Computed values

1. RuPtNi₂Si₈ in P1̄, No. 2, neutral missing Ni atom, 36-atom supercell, elemental reference states: PBEsol ΔE_f 2.71 eV